Computed values

TiWO5 (space group No. 107) was studied in DFT (r2SCAN) (remark: doubtful), where its electron effective mass m* equals 0.42 m_0.
Within GLLB-SC, Ge2SiN4 (space group No. 9) is found to have an electron effective mass m* of 0.30 m_0.
Within DFT (PBEsol), GeSiO4 (space group No. 119) (on the lattice of SnSiO4) is found to have an electron effective mass m* of 0.26 m_0.
Within PBE+D3(BJ), CuBiSbCl (space group No. 160) (at 1 GPa) is found to have an electron effective mass m* of 0.26 m_0.
Mg5HgS6 (space group No. 156) was studied in GLLB-SC, where its electron effective mass m* equals 0.34 m_0.
AuSO3 (space group P21/m) was studied in PBEsol+U+D3, where its electron effective mass m* equals 0.51 m_0.
LiBiI4 (space group No. 74) (-1% biaxial strain in the (001) plane) was studied in DFT (r2SCAN), where its electron effective mass m* equals 0.38 m_0.
Within DFT (PBEsol), SnSi4C5 (space group P3m1) is found to have an electron effective mass m* of 0.40 m_0.
Within DFT (LDA), zircon-type scandium phosphate (space group No. 141) (-0.5% biaxial strain in the (001) plane) (remark: doubtful) is found to have an electron effective mass m* of 1.79 m_0.
Zn5Se2Te3 (space group No. 160) was studied in DFT (PBEsol), where its electron effective mass m* equals 0.09 m_0.
ferroelectric sodium nitrite (+1.6% uniaxial strain along [010]) was studied in DFT (PBE), where its electron effective mass m* equals 3.40 m_0.
wurtzite AlN (space group P63mc) (+1% uniaxial strain along [0001]) was studied in DFT (PBEsol), where its electron effective mass m* equals 0.29 m_0.
Within DFT (PBE), HfZr2TiO8 (space group I-42m) is found to have an electron effective mass m* of 2.98 m_0.
Within DFT (PBE), Mg2STe (space group P4/mmm) (at 2 GPa) is found to have an electron effective mass m* of 0.26 m_0.
Within GFN1-xTB (tight binding), GeSi2N4 (space group No. 6) (-3% uniaxial strain along [001], other dimensions held) (remark: doubtful) is found to have an electron effective mass m* of 1.34 m_0.
Within PBEsol+U, Ca2ZrTiO6 (space group No. 123) (remark: doubtful) is found to have an electron effective mass m* of 0.76 m_0.
Within DFT (PBEsol), Cu2InAlO4 (space group C2/m) (+0.5% biaxial strain in the (010) plane) is found to have an electron effective mass m* of 0.50 m_0.
Within DFT (PBE), Sr2HfTiO6 (space group No. 25) is found to have an electron effective mass m* of 1.64 m_0.
Sc2GaBiO6 (space group No. 8) was studied in DFT (r2SCAN), where its electron effective mass m* equals 1.11 m_0.
Ga5P4As (space group No. 44) was studied in DFT (PBE), where its electron effective mass m* equals 0.08 m_0.
NaTlO (space group No. 186) (-0.5% biaxial strain in the (0001) plane) was studied in DFT (r2SCAN), where its electron effective mass m* equals 0.29 m_0.
W2Se3Te (space group P3m1) (+1% biaxial strain in the (0001) plane, other dimensions held) was studied in rev-vdW-DF2 (remark: doubtful), where its electron effective mass m* equals 0.48 m_0.
Bi2YScO6 (space group No. 156) was studied in DFT (PBE), where its electron effective mass m* equals 0.46 m_0.
A free-standing 2D crystal of ScTeCl (-2% uniaxial strain along a shortest lattice vector) was studied in DFT (PBEsol), where its electron effective mass m* equals 0.92 m_0.